Simulation summary

| compound | space group | case | theory | result |
|---|---|---|---|---|
| NbRuAl2 | I-4m2 | - | WC | density of electronic states g(E) within roughly 0.2 eV on either side of the Fermi level 0.547 states/eV per atom; Fermi velocity averaged over the Fermi surface 3.644 10⁵ m/s |
| NiAs-type PtSn | No. 194 | - | LAK | density of electronic states g(E) within roughly 0.2 eV on either side of the Fermi level 0.356 states/eV per atom; Fermi velocity averaged over the Fermi surface 10.07 10⁵ m/s |
| B19 TiPt | - | on the lattice of MoPt | WC | density of electronic states g(E) within roughly 0.2 eV on either side of the Fermi level 0.987 states/eV per atom; Fermi velocity averaged over the Fermi surface 3.327 10⁵ m/s |
| hcp hafnium | - | +3% shear strain between [0001] and [11-20] | DFT-PBEsol | density of electronic states g(E) within roughly 0.2 eV on either side of the Fermi level 0.810 states/eV per atom; Fermi velocity averaged over the Fermi surface 3.788 10⁵ m/s; Drude plasma energy ħω_p averaged over directions 4.219 eV; directionally averaged resistivity–mean free path product 13.44 10⁻¹⁶ Ω m²; strain energy per atom 3.584 meV/atom; shear stress σ$_s$ 1.654 GPa |
| TiGe3 | I4/mmm | on the lattice of TiGa3 | DFT-r2SCAN | density of electronic states g(E) within roughly 0.2 eV on either side of the Fermi level 0.529 states/eV per atom; Fermi velocity averaged over the Fermi surface 4.986 10⁵ m/s |
| WRuSi | No. 216 | - | rev-vdW-DF2 | density of electronic states g(E) within roughly 0.2 eV on either side of the Fermi level 0.132 states/eV per atom |
| Ir2CuAl | P4/mmm | - | DFT-PBEsol | density of electronic states g(E) within roughly 0.2 eV on either side of the Fermi level 0.935 states/eV per atom; Fermi velocity averaged over the Fermi surface 3.084 10⁵ m/s; Hill-averaged shear modulus G$_H$ 107.2 GPa; VRH Young's modulus 282.6 GPa; single-crystal elastic constant C11 440.3 GPa; single-crystal elastic constant C12 122.2 GPa |
| nickeline (NiAs) | P63/mmc | +2% biaxial strain in the (11-20) plane | LDA (VWN) | density of electronic states g(E) within roughly 0.2 eV on either side of the Fermi level 0.547 states/eV per atom; Fermi velocity averaged over the Fermi surface 5.909 10⁵ m/s |
| TaWGe4 | P4/mmm | on the lattice of TaWSi4 | RPBE | density of electronic states g(E) within roughly 0.2 eV on either side of the Fermi level 0.245 states/eV per atom |
| In$_5$Sn | No. 155 | - | DFT-PBEsol | density of electronic states g(E) within roughly 0.2 eV on either side of the Fermi level 0.477 states/eV per atom; single-crystal elastic constant C11 56.53 GPa; single-crystal elastic constant C12 49.72 GPa; single-crystal elastic constant C13 34.76 GPa; single-crystal elastic constant C33 59.22 GPa; single-crystal elastic constant C44 -1.29 GPa |
| Ba$_2$MgWS$_6$ | No. 225 | - | TPSS | density of electronic states g(E) within roughly 0.2 eV on either side of the Fermi level 0.227 states/eV per atom |
| TiAl2Ru3 | P4/mmm | - | DFT-PBEsol | density of electronic states g(E) within roughly 0.2 eV on either side of the Fermi level 0.659 states/eV per atom; Hill-averaged shear modulus G$_H$ 109.6 GPa; VRH Young's modulus 282.7 GPa; single-crystal elastic constant C11 373.6 GPa; single-crystal elastic constant C12 145.1 GPa; single-crystal elastic constant C13 152.7 GPa |
| CaAl$_2$Si$_2$ | No. 164 | - | optB88-vdW | density of electronic states g(E) within roughly 0.2 eV on either side of the Fermi level 0.118 states/eV per atom |
| bcc potassium | - | - | DFT-PBE | density of electronic states g(E) within roughly 0.2 eV on either side of the Fermi level 0.735 states/eV per atom; Fermi velocity averaged over the Fermi surface 8.369 10⁵ m/s |
| ScAu | No. 221 | - | DFT-PBEsol | density of electronic states g(E) within roughly 0.2 eV on either side of the Fermi level 0.764 states/eV per atom; Fermi velocity averaged over the Fermi surface 5.208 10⁵ m/s; Hill-averaged shear modulus G$_H$ 45.72 GPa; VRH Young's modulus 121.4 GPa; single-crystal elastic constant C11 161.1 GPa; single-crystal elastic constant C12 95.35 GPa |
| TaNbRu2 | P4/mmm | - | DFT-PBE | density of electronic states g(E) within roughly 0.2 eV on either side of the Fermi level 0.892 states/eV per atom; Fermi velocity averaged over the Fermi surface 3.878 10⁵ m/s |
| CaPd2Ge2 | I4/mmm | - | DFT-PBEsol | density of electronic states g(E) within roughly 0.2 eV on either side of the Fermi level 0.522 states/eV per atom; Hill-averaged shear modulus G$_H$ 29.73 GPa; VRH Young's modulus 81.06 GPa; single-crystal elastic constant C11 141.2 GPa; single-crystal elastic constant C12 55.94 GPa; single-crystal elastic constant C13 89.50 GPa |
| PtAgCu$_2$ | No. 119 | - | revPBE | density of electronic states g(E) within roughly 0.2 eV on either side of the Fermi level 0.341 states/eV per atom; Fermi velocity averaged over the Fermi surface 7.928 10⁵ m/s |
| Tl | P63/mmc | - | DFT-r2SCAN | density of electronic states g(E) within roughly 0.2 eV on either side of the Fermi level 0.412 states/eV per atom; Fermi velocity averaged over the Fermi surface 11.31 10⁵ m/s |
| TiNi$_2$Pt | No. 225 | - | RPBE | density of electronic states g(E) within roughly 0.2 eV on either side of the Fermi level 0.774 states/eV per atom; Fermi velocity averaged over the Fermi surface 2.597 10⁵ m/s |
| tungsten phosphide (WP) | No. 109 | - | DFT-PBE | density of electronic states g(E) within roughly 0.2 eV on either side of the Fermi level 0.549 states/eV per atom; Fermi velocity averaged over the Fermi surface 4.657 10⁵ m/s |
| NiGa2 | P-3m1 | - | DFT-PBEsol | density of electronic states g(E) within roughly 0.2 eV on either side of the Fermi level 0.429 states/eV per atom |
| Heusler HfNi$_2$Ga | - | - | DFT (LDA) | density of electronic states g(E) within roughly 0.2 eV on either side of the Fermi level 0.683 states/eV per atom; Fermi velocity averaged over the Fermi surface 3.653 10⁵ m/s |
| CsCl-type PdCa | Pm-3m | - | DFT-PBE | density of electronic states g(E) within roughly 0.2 eV on either side of the Fermi level 0.406 states/eV per atom; Hill-averaged shear modulus G$_H$ 20.90 GPa; VRH Young's modulus 55.77 GPa; single-crystal elastic constant C11 75.52 GPa; single-crystal elastic constant C12 46.34 GPa; single-crystal elastic constant C44 26.59 GPa |
| TiRuNiAl | No. 99 | - | DFT-PBEsol | density of electronic states g(E) within roughly 0.2 eV on either side of the Fermi level 0.359 states/eV per atom; Fermi velocity averaged over the Fermi surface 3.973 10⁵ m/s; Hill-averaged shear modulus G$_H$ 97.26 GPa; VRH Young's modulus 251.0 GPa; single-crystal elastic constant C11 320.3 GPa; single-crystal elastic constant C12 154.5 GPa |
| HfSiC$_2$ | No. 115 | on the lattice of GeSiC2 | WC | density of electronic states g(E) within roughly 0.2 eV on either side of the Fermi level 0.078 states/eV per atom |
| AlIn$_2$N$_2$P | No. 119 | - | DFT-r2SCAN | density of electronic states g(E) within roughly 0.2 eV on either side of the Fermi level 0.062 states/eV per atom |
| dizirconium silicide (Zr$_2$Si) | No. 140 | - | DFT-PBEsol | density of electronic states g(E) within roughly 0.2 eV on either side of the Fermi level 0.506 states/eV per atom; Drude plasma energy ħω_p averaged over directions 3.520 eV; basal-plane Drude plasma energy ħω_p 2.844 eV; Drude plasma frequency for light polarized along c 4.583 eV; directionally averaged resistivity–mean free path product 19.06 10⁻¹⁶ Ω m²; in-plane ρ$_0$ × λ (⊥ c) 26.39 10⁻¹⁶ Ω m² |
| LaAl$_2$Ge$_2$ | No. 164 | - | DFT-r2SCAN | density of electronic states g(E) within roughly 0.2 eV on either side of the Fermi level 0.345 states/eV per atom; Drude plasma energy ħω_p averaged over directions 4.380 eV; basal-plane Drude plasma energy ħω_p 5.198 eV; Drude plasma frequency for light polarized along c 1.878 eV; directionally averaged resistivity–mean free path product 18.53 10⁻¹⁶ Ω m²; in-plane ρ$_0$ × λ (⊥ c) 13.47 10⁻¹⁶ Ω m² |
| Nb$_2$Si$_2$C$_3$ | No. 139 | - | DFT-PBE | density of electronic states g(E) within roughly 0.2 eV on either side of the Fermi level 0.506 states/eV per atom |
| LiPb$_2$Sn | No. 225 | - | DFT (LDA) | density of electronic states g(E) within roughly 0.2 eV on either side of the Fermi level 0.564 states/eV per atom; Fermi velocity averaged over the Fermi surface 7.940 10⁵ m/s |
| RuCoNiAl3 | P4mm | - | DFT (LDA) | density of electronic states g(E) within roughly 0.2 eV on either side of the Fermi level 0.393 states/eV per atom |